substrate-free HfO$_2$ film 6 cation layers thick, cut parallel to the (010) plane of the antipolar Pbca crystal, orientation referred to a 10.0 Å × 5.2 Å × 5.0 Å cell, in-plane strain ε$_{xx}$ = ε$_{yy}$ = +3%, uncovered faces by r²SCAN+rVV10 (remark: not checked against measurements) -> polar displacement of the cations relative to the anions in the film's middle (in-plane magnitude) 0.063 Å, polar displacement of the cations relative to the anions in the film's middle (out-of-plane magnitude) 0.000 Å
isolated slab with 5 metal-atom layers built from bulk P21/c ZrO$_2$ in the (110) orientation, clean slab by r²SCAN+rVV10 (remark: not checked against measurements) -> polar displacement of the cations relative to the anions in the film's middle (in-plane magnitude) 0.022 Å, polar displacement of the cations relative to the anions in the film's middle (out-of-plane magnitude) 0.001 Å
vacuum-separated Hf$_{0.5}$Zr$_{0.5}$O$_2$ (110) slab containing 6 cation planes and constructed from the tetragonal structure (space group P42/nmc), cations ordered in alternating Hf and Zr planes, 2 HCl added to each face of the 26 Å² surface cell, Miller indices for a 3.6 × 3.6 × 5.2 Å cell by r²SCAN+rVV10 (remark: not checked against measurements; it may have no barrier to the lower form; only metastable) -> polar displacement of the cations relative to the anions in the film's middle (in-plane magnitude) 0.062 Å, polar displacement of the cations relative to the anions in the film's middle (out-of-plane magnitude) 0.000 Å